| Crystal | System | Theory | Remark | Length of the Al–O bond [angstrom] | r(Al_surf–F_ads) [angstrom] |
|---|---|---|---|---|---|
| Al2O3(0001) (α phase, clean surface) | surface Al atom (bonded to 3 O, and to F of the adsorbate; 0.3 Å above the adsorbate-free surface's top heavy atom) beside intact adsorbed MoF6, at a coverage of 0.73/nm² | r²SCAN+rVV10 | partly dissociated, with a bond stretched by over 18%; at best metastable, as a reacted form is lower; a bond of the surface opens | 1.73 | 1.77 |